Computed values

1. non-crystalline Al2O3 with 7.2 surface OH groups per square nanometer, reaction [C2H3O2]* + Ru(EtCp)2 → EtCp* + [C2H3O2]Ru(EtCp)* (Ru(EtCp)2 = bis(ethylcyclopentadienyl)ruthenium) at a full inhibitor layer of acetic acid (bound by AcOH + OH* → C2H3O2* + H2O; 5.4 per nm²), less one molecule per cell,, 1.11 nm² surface unit cell, gas-phase pressure of 10 Pa: transition-state theory on r2SCAN+rVV10 (remark: not checked against measurements; from a constrained structure, not a true saddle; one patch of a glass that a learned potential made; the reference layer relaxed to a lower form; the slab has a lower form; with estimated vibrations) log10(A / s⁻¹) for the reaction from the adsorbed state at 250 °C 11.9, base-10 logarithm of the unimolecular rate constant from the adsorbed state in s⁻¹ at 250 °C -29.3
2. elementary step H2O(ads) + Br(ads) → HBr(ads) + OH(ads) on tetragonal MoSi2(112) with Si termination: harmonic transition-state theory on RPBE//rev-vdW-DF2 (remark: a lower minimum lies just before the saddle) log10 of the forward rate constant in s⁻¹ at 200 °C, per site at unit coverages 9.0, log10 of the forward rate constant in s⁻¹ at 300 °C, per site at unit coverages 9.4, log10 of the forward rate constant in s⁻¹ at 400 °C, per site at unit coverages 9.7